Computed values

Within r2SCAN+rVV10, the reaction H2 → H* + H* (dissociative adsorption) on clean monoclinic WO3(001) (surface supercell of 1.08 nm²) is found to have a length of the new H-O bond in the product of 1.01 Å and a length of the new H-W bond in the product of 1.83 Å.